Simulation summary

## Si(100)(2×1) saturated with one NH2/H pair per dimer (all NH2 on one side of the row), reaction N-H* + MoOCl4 → N-MoOCl3* + HCl, 1.18 nm² of surface per supercell
HSE06-D3(BJ)//r2SCAN+rVV10 results
remark: not checked against measurements; the adsorbed by-product has given its proton to another atom
energy change of reaction from isolated reactants to adsorbed products: -1.86 eV
desorption energy of the gaseous by-product: 1.33 eV

## methylated amorphous SiO2 (a model of SiOCH), with 2.8 Si-CH3 and 1.4 OH per nm², carrying the product of O-H* + Ru(dmpd)2 → O-Ru(dmpd)* + Hdmpd, reaction Ru(dmpd)* + H2 → RuH* + Hdmpd, 1.45 nm² of surface per supercell
r2SCAN+rVV10 results
remark: not checked against measurements; one patch of a glass that a learned potential made; the precursor's own reaction is doubtful; the slab may have a lower form
energy change of reaction from isolated reactants to adsorbed products: -0.44 eV
net reaction energy with reactants and products at infinite separation: 3.08 eV
overall energy change from isolated reactants to isolated products (with annealing of the surface): 2.60 eV
desorption energy of the gaseous by-product: 3.53 eV

## clean copper (111) surface, reaction Ru(tmm)(CO)3 → Ru(tmm)(CO)2* + CO* (Ru(tmm)(CO)3 = tricarbonyl(trimethylenemethane)ruthenium) at a full inhibitor layer of thiophene (bound by thiophene → C4H3S* + ½ H2; 4.7 per nm²), less one molecule per cell,, 1.48 nm² of surface per supercell
optB88-vdW//r2SCAN+rVV10 results
remark: not checked against measurements; the inhibitors move aside, over an unknown barrier
energy change of reaction from isolated reactants to adsorbed products: -0.09 eV

## amorphous HfO2 with 6.7 OH per nm², reaction C8H11O3Si* + H2O → C8H12O3Si + OH* at a full inhibitor layer of trimethoxy(phenyl)silane (bound by SiPh(OMe)3 + H* → SiC8H11O2* + CH4O; 2.5 per nm²), 1.19 nm² cell
HSE06-D3(BJ)//r2SCAN+rVV10 results
remark: r2SCAN+rVV10 missed its lab check on layers' densities and losses; one patch of a glass that a learned potential made
energy change of reaction from isolated reactants to adsorbed products: 0.44 eV
net reaction energy with reactants and products at infinite separation: 1.16 eV
desorption energy of the gaseous by-product: 0.72 eV

## bare (100)-oriented Ge surface reconstructed into a p(2×2) pattern of tilted dimers, reaction Si3H8 → SiH(SiH3)2* + H*, 1.28 nm² of surface per supercell
HSE06-D3(BJ)//r2SCAN+rVV10 results
remark: not checked against measurements
energy change of reaction from isolated reactants to adsorbed products: -2.33 eV

## clean molybdenum (110) surface, reaction [C3H4F3S]* + MoO2Cl2 → Cl* + [C3H4F3S]MoO2Cl at a full inhibitor layer of CF3C2H4SH (bound by CF3C2H4SH → C3H4SF3* + ½ H2; 5.9 per nm²), 1.54 nm² of surface per supercell
optB88-vdW//r2SCAN+rVV10 results
remark: not checked against measurements
net reaction energy with reactants and products at infinite separation: 0.98 eV

## hydroxylated rutile SnO2(110), with 4.7 terminal OH and 4.7 bridging OH per nm², reaction O-[C3H9Si]* + MoO2Cl2 → O-MoOCl2(O[C3H9Si])* at a full inhibitor layer of (dimethylamino)trimethylsilane (bound by SiMe3(NMe2) + H* → SiC3H9* + C2H7N; 2.3 per nm²), less one molecule per cell,, 1.29 nm² cell
rev-vdW-DF2//r2SCAN+rVV10 results
remark: not checked against measurements; sensitive to the slab's thickness
energy change of reaction from isolated reactants to adsorbed products: -0.52 eV

## clean cobalt (0001) surface, reaction Ru(PhEt)(Et-chd) → Ru(PhEt)* + Et-chd* (Ru(PhEt)(Et-chd) = (1-ethyl-1,4-cyclohexadiene)(ethylbenzene)ruthenium), 1.47 nm² of surface per supercell
rev-vdW-DF2//r2SCAN+rVV10 results
remark: not checked against measurements
reaction energy to the adsorbed products relative to the separated reactants (annealed surface): -3.05 eV

## pristine (100) surface of TiN, reaction [C4H9S]* + AlHMe2 → Me* + [C4H9S]AlHMe (AlHMe2 = hydridodimethylaluminium) at a full inhibitor layer of butanethiol (bound by BuSH → C4H9S* + ½ H2; 5.6 per nm²), less one molecule per cell,, 1.78 nm² of surface per supercell
rev-vdW-DF2//r2SCAN+rVV10 results
remark: not checked against measurements; other bonds change too; the reference layer relaxed to a lower form
net reaction energy with reactants and products at infinite separation: 0.90 eV

## clean tungsten (110) surface, reaction [C4H9S]* + Si2Cl6 → Cl* + [C4H9S]Si(SiCl3)Cl2 at a full inhibitor layer of butanethiol (bound by BuSH → C4H9S* + ½ H2; 6.1 per nm²), less one molecule per cell,, 1.48 nm² of surface per supercell
r2SCAN+rVV10 results
remark: not checked against measurements; the reference layer relaxed to a lower form
net reaction energy with reactants and products at infinite separation: 0.87 eV

## a-Si2N2O (NH2: 1.7 nm⁻², OH: 3.4 nm⁻², NH: 3.4 nm⁻²), reaction O-H* + RuCp2 → O-Ru(C5H5)* + CpH (RuCp2 = bis(cyclopentadienyl)ruthenium), 1.18 nm² of surface per supercell
optB88-vdW//r2SCAN+rVV10 results
remark: not checked against measurements; its edge-sharing tetrahedra may be unusually reactive; one patch of a glass that a learned potential made; the slab has a lower form
energy change of reaction from isolated reactants to adsorbed products: 0.36 eV
net reaction energy with reactants and products at infinite separation: 2.00 eV
desorption energy of the gaseous by-product: 1.64 eV

## pristine (110) surface of NiAl, reaction Ru(EtCp)2 → C14H17Ru* + H* (by C-H scission; Ru(EtCp)2 = bis(ethylcyclopentadienyl)ruthenium) at a full inhibitor layer of butanethiol (bound by BuSH → C4H9S* + ½ H2; 6.5 per nm²), less one molecule per cell,, 0.92 nm² of surface per supercell
r2SCAN+rVV10 results
remark: not checked against measurements; the reference layer relaxed to a lower form
energy change of reaction from isolated reactants to adsorbed products: 2.11 eV